Q: What does r2SCAN+U give for Ti6BaO12 (space group P-1, triclinic)?
A: The elastic constant C11 is 206 GPa, the elastic constant C12 is 94.4 GPa, the elastic constant C13 is 114 GPa, the elastic constant C22 is 243 GPa, the elastic constant C23 is 105 GPa and the elastic constant C33 is 222 GPa.